| formula | system | theory | remark | result |
|---|---|---|---|---|
| wurtzite-phase Al0.67Sc0.33N (0001) layer between two grounded Zr-terminated ZrB2 (0001) contacts | 8 cation planes thick, ordered alloy with zigzag chains of the rarer cation, AlB2-type ZrB2 strained to fit the film, abrupt single-domain model, planes counted from the interface that the polarization points away from | r²SCAN+rVV10 | not checked against measurements | Fermi-level density of states of cation layer 7 0.0090 per eV per cation; Fermi-level density of states of cation layer 8 0.048 per eV per cation |
| a shorted capacitor of wurtzite Al0.75Sc0.25N (0001) between Ti-ended TiB2(0001) electrodes | 8 cation planes thick, ordered alloy with zigzag chains of the rarer cation, AlB2-type TiB2 strained to fit the film, abrupt single-domain model, planes counted from the interface that the polarization points away from | r²SCAN+rVV10 | not checked against measurements; the electrode is strained by up to 6.8% | Fermi-level density of states of cation layer 7 0.0073 per eV per cation; Fermi-level density of states of cation layer 8 0.034 per eV per cation |
| P4mm BaTiO3(001) ferroelectric capacitor with SrO-terminated SrRuO3(001) top and bottom electrodes in short circuit | 17 cation planes thick, ending in TiO2, at -2% biaxial strain, cubic perovskite SrRuO3 strained to fit the film, abrupt single-domain model, planes counted from the interface that the polarization points away from | r²SCAN+rVV10 | not checked against measurements | Fermi-level density of states of cation layer 7 6.2e-08 per eV per cation; Fermi-level density of states of cation layer 8 2.1e-09 per eV per cation; Fermi-level density of states of cation layer 9 1.4e-07 per eV per cation; Fermi-level density of states of cation layer 10 4.3e-09 per eV per cation; Fermi-level density of states of cation layer 11 2e-06 per eV per cation; Fermi-level density of states of cation layer 12 1.1e-07 per eV per cation |
| (001)-oriented polar orthorhombic Hf0.5Zr0.5O2 (space group Pca2_1) between short-circuited (111)-oriented copper electrodes | 8 cation planes thick, ordered alloy, fcc Cu strained to fit the film, abrupt single-domain model, polarization counted from cubic fluorite, planes counted from the interface that the polarization points away from | r²SCAN+rVV10 | not checked against measurements | Fermi-level density of states of cation layer 7 0.0052 per eV per cation; Fermi-level density of states of cation layer 8 0.097 per eV per cation |
| TiN/Zn0.67Mg0.33O/TiN stack in short circuit ((0001)-oriented wurtzite film, Ti-terminated (111) electrodes) | 8 cation planes thick, ordered alloy with zigzag chains of the rarer cation, rock-salt TiN strained to fit the film, single domain, planes counted from the interface that the polarization points away from | r²SCAN+rVV10 | not checked against measurements; the electrode is strained by up to 6.1%; an interface reacted | Fermi-level density of states of cation layer 7 0.025 per eV per cation; Fermi-level density of states of cation layer 8 0.061 per eV per cation |
| P4mm PbTiO3(001) ferroelectric capacitor with RuO2-terminated SrRuO3(001) top and bottom electrodes in short circuit | 13 cation planes thick, ending in PbO, cubic perovskite SrRuO3 strained to fit the film, abrupt single-domain model, planes counted from the interface that the polarization points away from | r²SCAN+rVV10 | not checked against measurements | Fermi-level density of states of cation layer 7 2e-06 per eV per cation; Fermi-level density of states of cation layer 8 4e-05 per eV per cation; Fermi-level density of states of cation layer 9 5e-05 per eV per cation; Fermi-level density of states of cation layer 10 0.0012 per eV per cation; Fermi-level density of states of cation layer 11 0.0028 per eV per cation; Fermi-level density of states of cation layer 12 0.021 per eV per cation |
| shorted capacitor of wurtzite Al0.67Sc0.33N (0001) on Ti-ended TiN(111) and under Al(111) | 8 cation planes thick, ordered alloy with zigzag chains of the rarer cation, rock-salt TiN and fcc Al strained to fit the film, abrupt single-domain model, polarized toward the top interface, planes counted from the interface that the polarization points away from | r²SCAN+rVV10 | not checked against measurements; the bottom electrode is strained by up to 5.6% | Fermi-level density of states of cation layer 7 0.0091 per eV per cation; Fermi-level density of states of cation layer 8 0.058 per eV per cation |
| a shorted capacitor of polar (Pca21) Hf0.5Zr0.5O2 (001) between Rh(110) electrodes | 8 cation planes thick, ordered alloy, fcc Rh strained to fit the film, abrupt single-domain model, polarization counted from cubic fluorite, polarized from bottom to top, with one O vacancy in the outermost layer at the top interface, one per 79 Å², neutral cell, planes counted from the interface that the polarization points away from | r²SCAN+rVV10 | not checked against measurements | Fermi-level density of states of cation layer 7 0.0059 per eV per cation; Fermi-level density of states of cation layer 8 0.11 per eV per cation |